Calculations on N on O's site in amorphous In-Ga-Zn oxide (In:Ga:Zn = 1:4:1) (at an O site originally bonded to Ga at 1.87 Å, Ga at 2.10 Å, In at 2.18 Å, Fermi level at the conduction band minimum, against ½N2 and ½O2) with DD-PBE0 (remark: a learned potential made the glass; not checked against measurements, and a related check on crystals missed; one site in one model) yield a formation energy (charge +1) of 6.29 eV and a formation energy (charge -1) of 3.50 eV.